compound	case	functional	remark	¹⁷O QCC (C_Q) [MHz]
amorphous 1:2:1 indium-gallium-zinc oxide	O atom (bonded to 3 In and 1 Zn at 2.11 to 2.20 Å), no defects, quench #8	LAK on r²SCAN geometries	such values missed their lab check; a learned potential made the glass	-1.75
amorphous In-Zn mixed oxide with a molar In-to-Zn ratio of 1:5	O atom (bonded to 1 In and 3 Zn at 1.84 to 2.16 Å), no defects, quench #3	r²SCAN with semicore states	such values missed their lab check; a learned potential made the glass	1.29